Simulation summary

With an optimally tuned hybrid with spin-orbit coupling, we obtain for Sr₈Hf₃Ge₅O₂₄ (Pm3̄m) a calculated E_gap of 5.5 eV. Calculations on Ga₆AlTcSi₈O₂₈ (P1) with r2SCAN (remark: the magnetic order is undecided) yield a net spin moment of 0.1 μB/atom. With optB86b-vdW, we obtain for AuSb₁₆F₄₇ (Cm) a cell volume per atom of 16 A^3/atom. With PBEsol, we obtain for VO(OH) (I4/m) a shear modulus μ of 39 GPa and a Young's modulus of 103 GPa.